| compound | space group | system | functional | remark | ionization potential (IP) [eV] |
|---|---|---|---|---|---|
| tetragonal BeB2S4 (101) surface | #84 | - | r²SCAN | - | 6.81 |
| orthorhombic Be3CdSe4 (110) surface | #31 | - | r²SCAN | - | 6.30 |
| orthorhombic ordered Hf0.5Ti0.5O2 (100) surface | #29 | - | r²SCAN | - | 7.60 |
| ZnGaAs3 | Pnn2 | (100) surface | r²SCAN | - | 4.87 |
| Rb3Mo2N5 | R-3c | (01-12) surface | r²SCAN | - | 2.82 |
| olivine lithium nickel phosphate (010) surface | - | - | r2SCAN+U | - | 6.28 |
| Mg2BeN2 | I4/mmm | (101) surface | r²SCAN | - | 4.48 |
| zircon-type LuVO4 | I41/amd | (100) surface | r²SCAN | - | 7.68 |
| orthorhombic neodymium oxyfluoride (100) surface | #62 | - | r2SCAN+rVV10 | 4f levels left out | 6.16 |
| hexagonal indium nitride (11-20) surface | #186 | - | r²SCAN | - | 5.36 |
| rhombohedral VOHF (11-20) surface | #160 | - | r2SCAN+rVV10 | - | 3.11 |
| orthorhombic GaSi4As (104) surface | #19 | - | r²SCAN | - | 4.91 |
| Li3PS4 | Pna21 | (100) surface | r²SCAN | - | 5.87 |
| Y2ReO5 | I4/m | (101) surface | r²SCAN | - | 4.46 |
| tetragonal LuS2 (100) surface | #129 | - | r2SCAN+rVV10 | - | 5.59 |
| tetragonal SnHgSrBa (101) surface | #129 | - | r²SCAN | - | 2.73 |
| orthorhombic Ti2LiN3 (010) surface | #71 | - | r²SCAN | - | 4.56 |
| cubic Cs2Zn2S3O12 (100) surface | #198 | - | r²SCAN | - | 6.65 |
| Hf2(BO4)(PO4) | I-4m2 | (100) surface | r²SCAN | - | 7.05 |
| hexagonal calcium selenide (11-24) surface | #194 | - | r²SCAN | - | 4.79 |
| monoclinic rubidium molybdate (001) surface | - | - | r²SCAN | - | 6.63 |
| rhombohedral NbKS2 (11-20) surface | #160 | - | r²SCAN | - | 2.39 |
| rhombohedral AlGeSe (0001) surface | #166 | - | r2SCAN+D4 | - | 4.53 |
| trigonal Al2Co4O9 (01-12) surface | #165 | non-spin-polarized | r²SCAN | - | 5.75 |
| orthorhombic Fe2CsTe2 (131) surface | #65 | - | r²SCAN | - | 3.38 |
| tetragonal MoLi2SiN4 (110) surface | #82 | - | r²SCAN | - | 6.41 |
| Cu4B9Se9 | P-1 | (111) surface | r²SCAN | - | 5.55 |
| triclinic ordered Ga1.5Al1.5O4 (10-1) surface | #2 | - | r²SCAN | - | 7.93 |
| cubic HfPd6O8 (110) surface | #225 | - | r²SCAN | - | 5.08 |
| monoclinic MoLu2O6 (013) surface | #13 | - | r2SCAN+U | - | 6.47 |
| orthorhombic AgTlS (001) surface | #61 | - | r²SCAN | - | 4.18 |
| orthorhombic ordered Ge0.5Si0.5O2 (010) surface | #65 | - | r²SCAN | - | 8.02 |